First-principles data

- LaNiSb3 (Pbcm): r²SCAN partial DOS of La 5d states at E_F per eV and La atom 0.17, partial DOS of La 4f states at E_F per eV and La atom 0.064, partial DOS of Ni 3d states at E_F per eV and Ni atom 0.31, partial DOS of Sb 5s states at E_F per eV and Sb atom 0.032, partial DOS of Sb 5p states at E_F per eV and Sb atom 0.22
- Hf₂Ir₂Al (No. 71): r²SCAN partial DOS of Hf 5d states at E_F per eV and Hf atom 0.85, partial DOS of Ir 5d states at E_F per eV and Ir atom 0.30, partial DOS of Al 3p states at E_F per eV and Al atom 0.34
- Ti5NbPt6 (Cmmm): r²SCAN partial DOS of Ti 3d states at E_F per eV and Ti atom 0.96, partial DOS of Nb 4d states at E_F per eV and Nb atom 1.06, partial DOS of Pt 5d states at E_F per eV and Pt atom 0.23
- Y₆GaP₂S₃ (No. 12): r²SCAN partial DOS of Y 4d states at E_F per eV and Y atom 0.37, partial DOS of Ga 4s states at E_F per eV and Ga atom 0.003, partial DOS of Ga 4p states at E_F per eV and Ga atom 0.36, partial DOS of P 3p states at E_F per eV and P atom 0.064, partial DOS of S 3p states at E_F per eV and S atom 0.052
- HfRh₃B (No. 221): r²SCAN partial DOS of Hf 5d states at E_F per eV and Hf atom 0.001, partial DOS of Rh 4d states at E_F per eV and Rh atom 0.033, partial DOS of B 2p states at E_F per eV and B atom 0.001
- CaY₃Al₂ (No. 51): r²SCAN partial DOS of Ca 3d states at E_F per eV and Ca atom 0.21, partial DOS of Y 4d states at E_F per eV and Y atom 0.95, partial DOS of Al 3p states at E_F per eV and Al atom 0.23
- Zn₆As₅ (No. 167): r²SCAN partial DOS of Zn 3d states at E_F per eV and Zn atom 0.027, partial DOS of As 4s states at E_F per eV and As atom 0.006, partial DOS of As 4p states at E_F per eV and As atom 0.74
- Th₂OsI₂ (No. 166): r2SCAN+rVV10 partial DOS of Th 6d states at E_F per eV and Th atom 0.32, partial DOS of Th 5f states at E_F per eV and Th atom 0.077, partial DOS of Os 5d states at E_F per eV and Os atom 0.049, partial DOS of I 5p states at E_F per eV and I atom 0.033